DFT results

Within ωB97X-D3(BJ), the activated complex in the gas-phase protolytic reaction between Ru(OH)F4 and H2O that yields Ru(OH)2F3 and HF (quartet (S = 3/2) route) is found to have a r_H–F (forming bond) of 1.06 Å and a H–F Mayer bond order (forming bond) of 0.64.